Computed values

HSE06 on r2SCAN geometries predicts that a Zn atom (neighbours O at 1.85 and 2.04 Å; nearest metal Ga at 2.76 Å; 2.39 Å from the defect) with the most spin in its sphere at an O vacancy holding one H (charge 0; as H on metal; the missing O was bonded to 2 Ga and 1 Zn; nearest metals Ga at 1.8 Å, Ga at 2.0 Å, Zn at 2.4 Å, Ga at 3.6 Å and Ga at 3.7 Å) in amorphous oxide of Ga and Zn in the atomic ratio 1:1 (remark: a learned potential made the glass; this form is never the stable one in HSE06) has a s-channel spin population in the atom's projector augmented-wave sphere of 0.153 electrons, a p component of the local spin magnetization in the PAW sphere of 0.076 electrons and a d-orbital spin population in the atom's PAW sphere of -0.001 electrons.

LAK on r2SCAN geometries gives an In atom (neighbours O at 2.10, 2.11, 2.18, 2.21 and 2.32 Å; nearest metal In at 3.09 Å; 2.02 Å from the defect) at an O vacancy (charge +1; the missing O was bonded to 2 In and 1 Ga; nearest metals Ga at 1.7 Å, In at 2.0 Å, In at 2.1 Å, In at 3.1 Å and Ga at 3.2 Å) in amorphous multicomponent oxide with In, Ga and Zn cations in a mole ratio of 4:2:3 (remark: a learned potential made the glass; this form is never the stable one in HSE06) a s-channel spin population in the atom's projector augmented-wave sphere of 0.019 electrons, a p component of the local spin magnetization in the PAW sphere of 0.026 electrons and a d-orbital spin population in the atom's PAW sphere of 0.010 electrons.

r2SCAN meta-GGA predicts that an O atom (neighbours Ga at 1.86 Å (which has 4 O), Ga at 1.89 Å (3 O), Ga at 1.91 Å (5 O); 3.21 Å from the defect) at an O vacancy (charge +1; the missing O was bonded to 3 Ga; nearest metals Ga at 1.6 Å, Ga at 1.7 Å, Ga at 2.6 Å, Ga at 3.3 Å and Ga at 3.4 Å) in amorphous oxide of Ga and Zn in the atomic ratio 5:1 (remark: a learned potential made the glass; the structure isn't a minimum in HSE06; this form is never the stable one in HSE06) has a s-channel spin population in the atom's projector augmented-wave sphere of 0.002 electrons and a p component of the local spin magnetization in the PAW sphere of 0.044 electrons.

HSE06 on r2SCAN geometries predicts that a Ga atom (neighbours O at 1.82, 1.84, 1.86 and 2.20 Å; nearest metal Ga at 2.89 Å; 2.19 Å from the defect) at an O vacancy (charge +1; the missing O was bonded to 3 Ga; nearest metals Ga at 1.9 Å, Ga at 2.2 Å, Ga at 2.2 Å, Ga at 3.3 Å and In at 3.3 Å) in amorphous oxide of In and Ga in the atomic ratio 1:1 (remark: a learned potential made the glass; it may ionize in a larger cell; this form is never the stable one in HSE06) has a s-channel spin population in the atom's projector augmented-wave sphere of 0.010 electrons, a p component of the local spin magnetization in the PAW sphere of 0.012 electrons and a d-orbital spin population in the atom's PAW sphere of 0.004 electrons.

r2SCAN meta-GGA gives an In atom (neighbours O at 2.11, 2.23, 2.23, 2.26, 2.29 and 2.33 Å; nearest metal Zn at 3.18 Å; 4.82 Å from the defect) at an O vacancy (charge +1; the missing O was bonded to 2 In and 2 Ga; nearest metals Ga at 1.9 Å, In at 2.0 Å, In at 2.6 Å, Ga at 2.7 Å and Zn at 3.0 Å) in amorphous multicomponent oxide with In, Ga and Zn cations in a mole ratio of 2:3:1 (remark: a learned potential made the glass; this form is never the stable one in HSE06) a s-channel spin population in the atom's projector augmented-wave sphere of 0.001 electrons, a p component of the local spin magnetization in the PAW sphere of 0.000 electrons and a d-orbital spin population in the atom's PAW sphere of 0.000 electrons.

r2SCAN meta-GGA gives an O atom (neighbours Zn at 2.06 Å (which has 4 O), In at 2.20 Å (5 O), In at 2.24 Å (5 O), In at 2.53 Å (6 O), In at 2.54 Å (6 O); 2.89 Å from the defect) at an O vacancy holding one H (charge 0; as H on metal; the missing O was bonded to 2 In, 1 Ga and 1 Zn; nearest metals In at 1.7 Å, In at 1.8 Å, Ga at 2.5 Å, Zn at 2.6 Å and Zn at 3.2 Å) in amorphous In-Ga-Zn oxide (In:Ga:Zn = 2:1:3) (remark: a learned potential made the glass; this form is never the stable one in HSE06) a s-channel spin population in the atom's projector augmented-wave sphere of 0.003 electrons and a p component of the local spin magnetization in the PAW sphere of 0.053 electrons.

LAK on r2SCAN geometries gives a Ga atom (neighbours O at 1.79, 1.86, 1.86 and 1.89 Å; nearest metal Ga at 3.10 Å; 3.91 Å from the defect) at an O vacancy (charge +1; the missing O was bonded to 3 Ga; nearest metals Ga at 1.6 Å, Ga at 1.9 Å, Ga at 2.2 Å, In at 3.2 Å and Ga at 3.7 Å) in amorphous In-Ga oxide (In:Ga = 1:2) (remark: a learned potential made the glass; this form is never the stable one in HSE06) a s-channel spin population in the atom's projector augmented-wave sphere of 0.004 electrons, a p component of the local spin magnetization in the PAW sphere of 0.004 electrons and a d-orbital spin population in the atom's PAW sphere of 0.001 electrons.

HSE06 on r2SCAN geometries predicts that an O atom (neighbours Ga at 1.85 Å (which has 3 O), Ga at 1.86 Å (5 O), Zn at 2.00 Å (4 O); 2.99 Å from the defect) at an O vacancy (charge +1; the missing O was bonded to 1 In and 2 Ga; nearest metals Ga at 1.7 Å, In at 2.2 Å, Ga at 2.5 Å, Zn at 3.0 Å and Ga at 3.5 Å) in low-density amorphous InGaZnO4 (5.53 g/cm³) (remark: a learned potential made the glass; it may ionize in a larger cell; this form is never the stable one in HSE06) has a s-channel spin population in the atom's projector augmented-wave sphere of 0.006 electrons and a p component of the local spin magnetization in the PAW sphere of 0.051 electrons.

LAK on r2SCAN geometries gives an In atom (neighbours O at 2.05, 2.15, 2.17, 2.17 and 2.25 Å; nearest metal Ga at 3.09 Å; 4.56 Å from the defect) at an O vacancy (charge +1; the missing O was bonded to 2 In and 1 Ga; nearest metals Ga at 2.0 Å, In at 2.3 Å, In at 2.7 Å, Zn at 3.6 Å and Ga at 3.8 Å) in amorphous In-Ga-Zn oxide (In:Ga:Zn = 10:1:1) (remark: a learned potential made the glass; this form is never the stable one in HSE06) a s-channel spin population in the atom's projector augmented-wave sphere of 0.006 electrons, a p component of the local spin magnetization in the PAW sphere of 0.002 electrons and a d-orbital spin population in the atom's PAW sphere of 0.000 electrons.

HSE06 on r2SCAN geometries gives an In atom (neighbours O at 2.05, 2.11, 2.13 and 2.19 Å; nearest metal Zn at 2.73 Å; 2.05 Å from the defect) at an O vacancy (charge +1; the missing O was bonded to 2 In and 2 Zn; nearest metals Zn at 2.0 Å, In at 2.0 Å, In at 2.1 Å, Zn at 2.2 Å and Zn at 3.1 Å) in amorphous multicomponent oxide with In, Ga and Zn cations in a mole ratio of 5:1:6 (remark: a learned potential made the glass; it may ionize in a larger cell; this form is never the stable one in HSE06) a s-channel spin population in the atom's projector augmented-wave sphere of 0.054 electrons, a p component of the local spin magnetization in the PAW sphere of 0.040 electrons and a d-orbital spin population in the atom's PAW sphere of 0.013 electrons.

HSE06 on r2SCAN geometries predicts that a Ga atom (neighbours O at 1.87, 1.87, 1.88 and 1.96 Å; nearest metal Ga at 2.92 Å; 3.53 Å from the defect) at an O vacancy holding one H (charge 0; as H on metal; the missing O was bonded to 3 Ga; nearest metals Ga at 1.7 Å, Ga at 1.8 Å, Ga at 2.2 Å, Ga at 3.4 Å and Ga at 3.5 Å) in amorphous In-Ga oxide (In:Ga = 1:5) (remark: a learned potential made the glass; it may ionize in a larger cell; this form is never the stable one in HSE06) has a s-channel spin population in the atom's projector augmented-wave sphere of 0.033 electrons, a p component of the local spin magnetization in the PAW sphere of 0.033 electrons and a d-orbital spin population in the atom's PAW sphere of 0.011 electrons.

r2SCAN meta-GGA predicts that an In atom (neighbours O at 2.08, 2.13, 2.16, 2.19 and 2.19 Å; nearest metal Zn at 3.12 Å; 4.81 Å from the defect) at an O vacancy (charge +1; the missing O was bonded to 1 In and 2 Ga; nearest metals Ga at 1.8 Å, In at 2.0 Å, Ga at 2.2 Å, Zn at 3.4 Å and In at 3.6 Å) in amorphous multicomponent oxide with In, Ga and Zn cations in a mole ratio of 2:1:1 (remark: a learned potential made the glass; this form is never the stable one in HSE06) has a s-channel spin population in the atom's projector augmented-wave sphere of 0.004 electrons, a p component of the local spin magnetization in the PAW sphere of 0.002 electrons and a d-orbital spin population in the atom's PAW sphere of 0.000 electrons.